First-principles data

## Pt3PdGe2Si2 (Pm), -0.8% [001] uniaxial strain
PBEsol results
density of states within about 0.2 eV of the Fermi energy: 0.241 states/eV per atom
elastic strain energy: 0.536 meV per atom
uniaxial stress (tension positive): -1.199 GPa

## ordered Ga0.25Al0.75Sb (Pmm2)
LDA results
density of states within about 0.2 eV of the Fermi energy: 0.573 states/eV per atom

## Ti4CN3 (Cmmm), +3.6% uniaxial strain along [001]
r²SCAN results
density of states within about 0.2 eV of the Fermi energy: 0.381 states/eV per atom

## ordered Si0.5Sn0.5 (I-4m2), P = 2 GPa
LDA results
density of states within about 0.2 eV of the Fermi energy: 0.406 states/eV per atom
Fermi velocity averaged over the Fermi surface: 12.35 10⁵ m/s